Mg2PtAu in P4/mmm | r²SCAN | unscreened free-electron (Drude) plasma energy: 7.32 eV | lowest bare plasma energy over all polarisations: 5.34 eV | lowest bulk plasmon energy: 14.23 eV | quasi-static Q_LSPR (−ε_1/ε_2) at 633 nm: 1.3 | percentage of solar radiation absorbed by an opaque slab: 22 % | visible transmittance T_vis at a film thickness of 10 nm: 26 %
HfCrN2 in R-3m, #166 | r²SCAN | reflectance at 450 nm: 22 % | reflectance at 550 nm: 30 % | reflectance at 633 nm: 22 % | reflectance at 650 nm: 21 %
TaInNiSe3 in P21/m, #11 | r²SCAN | real relative permittivity (n² − k²) at 633 nm: 13 | ε_2 at 633 nm: 9.1
Sm2Ce2C2I2Br3 in C2/m, #12 | r²SCAN+rVV10 | formation enthalpy: -1.50 eV per atom
BiY8Sb3Te4 in R-3m, #166 | r²SCAN+rVV10 | width of the energy range where the principal components of Re ε differ in sign: 0.00 eV | average interband contribution to Im(ε) in the 800–2500 nm range: 1.3
MgAl2TeSe3 in P1 | r²SCAN+rVV10 | formation enthalpy: -1.02 eV per atom
LiVS2O8 in P1, #1 | r²SCAN+U | mean atomic volume: 12.4 Å³ per atom
Ti2Sr2O5 in Pbam, #55 | r²SCAN+U | net magnetization: 0.00 μB/atom
NiCoTa4 in I422, #97 | r²SCAN | B_0: 235 GPa
Ba4AsOTe in Cmcm, #63 | r²SCAN+rVV10 | L* value: 56 | a* value: -5 | CIELAB b*: -5 | CIELAB chroma C*: 7
Ga2Pt9Fe in P4/mmm, #123 | r²SCAN | C11: 331 GPa | C12: 201 GPa | C13: 199 GPa | C33: 330 GPa | C44: 98.7 GPa | C66: 106 GPa
PtRh5Ti6 in Immm, #71 | r²SCAN | absolute local spin moment on Ti including SOC: 0.38 μ_B
WPb2F8 in P-1, #2 | r²SCAN+U+rVV10 shifted to the HSE06 gap | computed onset energy in excess of the band gap E_g: 1.10 eV | absorption threshold for vertical transitions at α = 10 μm⁻¹: 5.53 eV | direct optical absorption coefficient α at λ = 589 nm: 0.00 per μm | maximum theoretical PV efficiency for a 0.5-micrometer-thick absorber (direct absorption only): 2.3 %
In(SH)S in Pmn21 | r²SCAN | shear modulus μ: 24.0 GPa | E-modulus: 62.5 GPa | Poisson's ratio: 0.30 | density ρ: 4.05 g cm⁻³ | inverse volume compressibility: 51.6 GPa | elastic anisotropy index Aᵁ: 1.1
OsK2Br2Cl4 in C2/m, #12 | r²SCAN+rVV10 | valence-band separation E_v1 − E_v2 within the VBM spin channel: 0.04 eV
InZr2HfN in P4/mmm, #123 | r²SCAN | magnitude of e²qQ/h at the Zr site: 52.7 MHz | highest nuclear quadrupole resonance frequency of zirconium: 15.8 MHz | V_zz at the In nucleus: -2.07 ×10²¹ V/m² | indium electric field gradient (EFG) asymmetry parameter: 0.00 | magnitude of e²qQ/h at the In site: 38.6 MHz | highest nuclear quadrupole resonance frequency of indium: 6.44 MHz